Simulation summary

UAuGa (space group P63/mmc)
functional: r2SCAN
field gradient Vzz (Au): 2.92 ×10²¹ V/m²
field gradient's asymmetry (Au): 0.17
quadrupole coupling size (Au): 38.6 MHz
highest NQR line (Au): 19.4 MHz

Sc₃Fe₂Ge₃ (space group Cmcm, no. 63)
functional: r2SCAN
remark: With all its spins parallel, the crystal lies 26 meV per spin above this order in r2SCAN, which is far less than in the model. So its spins don't follow the model, and none of these values can be relied on
Neel temperature: 288 K
mean field temperature: 428 K
magnon bandwidth: 169 meV
fastest magnon speed: 52 km/s
slowest magnon speed: 36 km/s